DFT results

A dilute Al solute in Pt3GaSi4 (P63/mmc, no. 194) was studied in r²SCAN, where its heat of solution of Al on Si's site equals -0.98 eV, its heat of solution of Al on Si's site at saturation equals 0.00 eV and its change of volume by one atom of Al on Si's site equals 0.2 Å³.